V3AuC2 (P63/mmc)
functional: DFT (r2SCAN)
absorption cross section per unit volume of a small sphere in water from 400 to 700 nm: 17 μm²/μm³
absorption cross section per unit volume of a small sphere in water from 700 to 1350 nm: 3.7 μm²/μm³

Mn4Ag3SrO12 (Im-3)
functional: r²SCAN+U
net magnetization: 0.74 μ_B/atom